Crystal  Space group  Functional  Mean Bader basin volume V$_{Bader}$ of Ag [Å^3]  Mean Bader basin volume V$_{Bader}$ of V [Å^3]  Mean Bader basin volume V$_{Bader}$ of O [Å^3]
V$_{2}$AgO$_{6}$  C2/c  r2SCAN  15.4  7.6  16.6